Computed values

Calculations on PdZnAl6 [Pmmm] with DFT-r2SCAN yield a density of states within about 0.4 eV of the Fermi level of 0.324 states/eV per atom. With DFT (LDA), we obtain for YNb2V4Sn6 [C222] a density of states within about 0.4 eV of the Fermi level of 0.633 states/eV per atom.